DFT results

CN₃Ti₈ (space group C222) | DFT-PBE (remark: doubtful: it includes the strain energy of another functional's geometry) | energy of mixing from Ti2N and Ti2C in the I41/amd structure: -7.059 meV/atom